Calculated properties

Cd2Zn4S2Te3Se (space group Cm) by DFT-PBEsol → ΔH_mix relative to CdZn2STe2 (P3m1) and CdZn2SSe2 (P3m1) 4.829 meV per atom
CdZn2STeSe (space group Cm) by DFT-HSE06 → ΔH_mix relative to CdZn2STe2 (P3m1) and CdZn2SSe2 (P3m1) 6.658 meV per atom